Calculated properties

hydroxylated rutile SnO2(110), with 4.7 terminal OH and 4.7 bridging OH per nm², reaction OH* + H2O2 → OOH* + H2O (surface group's replacement), 1.29 nm² cell by r2SCAN+rVV10 (remark: sensitive to the slab's thickness) => d(H–O) at the TS (bond formed) 1.17 angstrom, d(Sn–O) at the TS (bond formed) 2.42 angstrom, TS bond length of the O–H bond that is cleaved 1.22 angstrom, TS bond length of the Sn–O bond that is cleaved 2.43 angstrom, lower bound on the imaginary mode frequency at the first-order saddle point 479 cm^-1
zinc blende BN, complex formed by lanthanum on the boron site and a vacancy on the boron sublattice (LaB–VB), in the lowest form on its migration path by GGA-PBEsol (remark: not checked against measurements) => lowest of the three principal elastic dipole components, charge -3, Fermi level pinned to the VBM (positive = lattice dilation) 29.7 eV, middle eigenvalue of the elastic dipole tensor, charge state -3, E_F at the valence band maximum (positive for lattice expansion) 66.5 eV, highest elastic dipole principal value for the defect with charge -3, Fermi level at the top of the valence band (expansion positive) 78.9 eV
one H₂O added to a-In-Zn-O (In:Zn = 2:1), either as a molecule or as 2 OH, charge 0, as two hydroxyls, with O bonded to In at 2.26 Å, In at 2.27 Å, In at 2.31 Å, and O bonded to Zn at 1.99 Å, In at 2.18 Å, Zn at 2.25 Å by r2SCAN meta-GGA (remark: a learned potential made the glass) => wavenumber of the highest harmonic normal mode of the defect in a frozen host 3438 cm^-1, mean Bader atomic charge Q_B of the specified O atoms -1.27 e
normal Si–O bond close to the interface of nitrided SiO₂ on Si(001), 0.9 Å into the amorphous SiO2 from interface 1, total charge 0, reaction: among the atoms of Si-O + H2O, a step that breaks O-H and forms Si-O and O-H by r2SCAN+rVV10 + transition-state theory with a kT/h prefactor (remark: one path at one site in one model; a more direct path may be much lower; a higher saddle may be missing; not checked against measurements) => log10 k_r (s⁻¹, ZPE-corrected, T = 125 °C) 6.6, log10 k_r (s⁻¹, ZPE-corrected, T = 400 °C) 9.4
pristine Ir(111), N atom (bonded to 2 C and Al, and to Ir of the surface; one of 2 alike) of intact adsorbed Al(NMe2)3, coverage 0.98 per nm² by r2SCAN ΔSCF on r2SCAN+rVV10 geometries (remark: its lab check passed, but had no case like this) => N 1s core-level binding energy relative to E_F (calibrated against one experimental peak) 398.27 eV
(001)-(2×1) surface of Ge, clean away from the reaction site, reaction NH2* → NH* + H* (decomposition of an adsorbed fragment; the group's H moves to a surface Ge atom that is three or more bonds from its site, and its N atom bonds to a surface Ge atom that is bonded to its site) at the two atoms of one dimer (Ge-NH2 and Ge-H), 2.56 nm² cell by r2SCAN+rVV10 => ΔZPE‡ -0.15 eV, zero-point vibrational energy (ZPVE) correction to the reaction energy -0.10 eV
the reaction Rh(cod)(Cp)* → Rh(cyclo[CCH2CH2CHCHCH2CH2CH])(Cp)* + H* on Rh(211) precovered with 7.9 O per nm², 1.78 nm² cell, cod: 1,5-cyclooctadiene by harmonic transition-state theory on RPBE//rev-vdW-DF2 (remark: the barrier may be too high, as the path starts above the reactants' lowest state; the layer rearranges into a higher form than its reference, and a lower one may exist; may be too fast, as any rise to the separated fragments isn't counted) => log10 of the reactive sticking probability at 300 °C, assuming no blocking by the layer -33.0
the gas-phase protolysis Al(C2H5)(OH)2 + H2O → Al(OH)3 + C2H6 by PW6B95-D3(BJ)//ωB97X-D3(BJ) (remark: the same calculation in ωB97M-V missed its lab check on activation energies) => ΔH‡ (298 K, singlet path, vs. separated reactants) -5.1 kJ/mol
diamond cubic Si in Fd-3m, interstitial Rh, charge +1, spin 1, about Td symmetry, nucleus: Si with 4 Si at 2.33 to 2.40 Å and 1 Rh at 2.48 Å, 2.48 Å from the atom with the most spin, mean of 4 alike by PBEsol on HSE06 geometries (remark: not a gapped ground state in this method) => spin density integrated over the atom's Voronoi cell 0.071 electrons
amorphous phase of In-Ga-Zn-O with 4:2:3 cation stoichiometry, O atom (of those within 4 Å) whose 1s level changes most at an O vacancy (charge 0) by r2SCAN with a full core hole (remark: such values missed their lab check; a learned potential made the glass; some sites may ionize in a larger cell; some sites include a lasting rearrangement of the glass) => mean O K-edge threshold shift with respect to the defect-free structure at the same site, 3 sites bonded to 2 In, 1 Ga and 1 Zn -0.15 eV, mean change in the oxygen K-edge X-ray absorption onset energy of the same atom on introducing the defect (4 sites coordinated to 3 In and 1 Zn) -0.32 eV, mean O K-edge threshold shift with respect to the defect-free structure at the same site, 4 sites bonded to 1 In, 1 Ga and 1 Zn -0.31 eV, O K-edge XAS center-of-mass shift vs. the same atom with no defect (avg. of 23 sites) -0.01 eV, lowest value over 23 sites of the oxygen K-edge X-ray absorption centroid shift, referenced to the same atom without the defect -0.33 eV, O K-edge absorption centroid shift relative to the same atom without the defect, maximum over 23 sites 0.42 eV
Sn(CH₃)₃(NH₂) + NH₃ → Sn(CH₃)₂(NH₂)₂ + CH₄ (gas-phase protonolysis) by PBE0-D3(BJ)//ωB97X-D3(BJ) => enthalpy change from reactants to products at 298 K -22.6 kJ/mol
a free-standing (111) film of 5 cation layers cut from cubic (fluorite, Fm-3m) CeO2, with 3 × (O replaced by 2 F) on each face per 51 Å² cell by r2SCAN+rVV10 (remark: not checked against measurements; the k-mesh can miss a band edge) => mean ionization potential (IP) of the top and bottom surfaces 7.72 eV, electron affinity χ (two-surface average) 6.05 eV, computed energy band gap (counting any surface states) 1.67 eV
wurtzite ZnO in P6₃mc, tin on the zinc site (SnZn), net spin 0 μB at charge +2 and 1 μB at charge +1 by r2SCAN meta-GGA (remark: one charge would lose its carrier to a band; depends on the cell's size; such energies were too low in their lab check) => vertical electron photoionization energy of the defect in charge state +1 0.32 eV, vertical emission energy for radiative hole capture at charge state +1 0.93 eV
amorphous gallium zinc oxide with an atomic Ga:Zn ratio of 1:2, O atom (bonded to 1 Ga and 2 Zn at 1.82 to 1.96 Å), defect-free, quenched sample 4 by HSE06 on r2SCAN geometries (remark: such values missed their lab check; a learned potential made the glass) => C_Q(¹⁷O) 4.99 MHz
amorphous phase of In-Ga-Zn-O with 1:2:1 cation stoichiometry, Ga atom (with a share of the trapped electrons; neighbours O at 1.84, 1.91 and 2.02 Å; nearest metal Ga at 2.43 Å; 2.09 Å from the defect) at an O vacancy holding one H (charge -1; as H on metal; the missing O was bonded to 2 Ga and 1 Zn; nearest metals Ga at 1.4 Å, Ga at 2.1 Å, Zn at 2.6 Å, Ga at 2.9 Å and Ga at 3.1 Å) by LAK on r2SCAN geometries (remark: such values missed their lab check; a learned potential made the glass; it may ionize in a larger cell; metals trap two of the electrons, and in HSE06 such forms are almost never as stable as charge +1; the sign means little, as η is near 1) => C_Q(⁷¹Ga) -27.6 MHz, quadrupolar asymmetry parameter η_Q 0.84
HfSiO4 in I41/amd, B on Si's site next to Si on Hf's site, charge 0, spin 1/2, about C1 symmetry, nucleus: B with 3 O at 1.38 to 1.39 Å, part of the defect, 3.07 Å from the atom with the most spin by DD-PBE0 on HSE06 geometries (remark: a lower, rearranged state exists) => a_iso(¹¹B) -0.11 MHz, dipolar hyperfine coupling T of ¹¹B (A∥ = a_iso + 2T) 0.70 MHz, C_Q(¹¹B) 3.47 MHz, spin density integrated over the atom's Voronoi cell 0.000 electrons